Task: estimate the PBE result for Ta2NbV3N6 (tantalum niobium vanadium nitride) (P-6, hexagonal).
Answer: calculated energy gap 0.0 eV

Task: estimate the PBE result for K2WO4 (potassium tungsten oxide) (C2/m, monoclinic) (+1.6% equibiaxial strain in (001)).
Answer: calculated energy gap 4.6 eV

Task: estimate the LDA result for Mn2P2S3Se3 (Cm) (-1% biaxial strain in the (001) plane).
Answer: calculated energy gap 0.6 eV

Task: estimate the PBEsol result for Hg2Zn4Se3Te3 (P3m1, trigonal).
Answer: calculated energy gap 0.0 eV

Task: estimate the HSE06 result for Ga2NAs (P3m1, trigonal) (under biaxial strain of +2.4% in the (0001) plane, other dimensions fixed).
Answer: calculated energy gap 0.0 eV

Task: estimate the HSE06 result for wurtzite CdS (P63mc, hexagonal).
Answer: calculated energy gap 2.3 eV
Experimentally, it has a band gap of 2.42 eV (bulk).

Task: estimate the HSEsol result for AgCuCl2 (P3m1) (at 2 GPa).
Answer: calculated energy gap 1.9 eV

Task: estimate the WC result for ZnSiN2 (P3m1, trigonal) (at 3 gigapascals).
Answer: calculated energy gap 0.8 eV

Task: estimate the PBE0@PBE result for ZnCdGe2O6 (R3) (at 10 GPa).
Answer: calculated energy gap 4.8 eV

Q: What does GW (G0W0 from PBE) give for B1 AgCl (+4.5% shear deformation between [001] and [110])?
A: The calculated energy gap is 2.2 eV.
In the lab, unstrained AgCl (rock-salt, Fm-3m) shows a band gap of 3.2 eV (300 K, indirect).

Task: estimate the HSE06+D3(BJ) result for Sn2GeN4 (P21/m, monoclinic).
Answer: calculated energy gap 1.9 eV

Q: What does HSE06 give for Li2CoCl4 (lithium cobalt chloride) (Cmmm, orthorhombic) (remark: doubtful: the run may have ended in a false, metastable or unconverged electronic or spin state)?
A: The calculated energy gap is 3.5 eV.